Computed values

Formula; Case; Theory; Remark; Result
CH3C(C)C(C)CH3 on Ru(10-11); -; optB88-vdW//rev-vdW-DF2; the same calculation in rev-vdW-DF2 missed its lab check; reaction energy of formation from gaseous CH4 and gaseous H2 3.77 eV
amorphous oxide with a metal composition of In:Ga:Zn = 1:1:4; O atom (neighbours Ga at 1.88 Å (which has 5 O), Zn at 1.93 Å (4 O), In at 2.06 Å (5 O)), sample 1, generated by quenching, no defect introduced; LAK ΔSCF on r2SCAN geometries; "not checked against measurements; a learned potential made the glass"; O 1s core-level binding energy shift relative to the O average in the defect-free film -0.25 eV
[1-210] symmetric tilt grain boundary with (10-15) boundary plane in hcp Hf; -; r²SCAN; may depend on the cell's size; radius of the largest empty sphere, measured to the nearest atom center 2.39 Å
hydroxylated wurtzite ZnO(0001) surface with 5.6 OH per nm² in bridge sites; "C atom (in C2H5O3Zn; bonded to 2 H, O and C) of the adsorbed product of the step O-ZnEt* + O3 → O-Zn(OOOEt)* (earlier: ZnEt2 binds at O-H and loses Et as C2H6), adsorption density 0.92 nm⁻²"; r2SCAN ΔSCF on r2SCAN+rVV10 geometries; "its lab check passed, but had no case like this; the slab has an unscreened polarization field; the slab's own field lowers the top's lines by roughly 0.2 eV against the substrate's; the product may have lower forms"; E_B(C 1s) (adsorbate-free surface E_vac = 0, calibrated to one experimental line) 289.75 eV